Computed values

ZnTlAlO4 (R3m) | SevenNet-l3i5+D3(BJ) (machine-learned potential) (remark: without LO-TO splitting) | top zone-centre optical mode: 632 1/cm
Ti4Ir7Ge6 (Im-3m) | PW91 | DOS within ~0.4 eV of E$_F$: 0.587 states/eV per atom
MgScAlO4 (R3m), +1.5% biaxial strain in the (0001) plane | rigid-ion Morse (force field) | strain energy: 4.182 meV/atom | direction-averaged in-plane stress σ$_{ip}$ (positive for tension): 4.058 GPa
TaCrC2 (R-3m), on the lattice of TaWC2 | DFT (LDA) | avg. NN distance r$_{NN}$: 2.160 angstrom | average nearest-neighbor distance at the 6-coordinate Cr site: 2.139 angstrom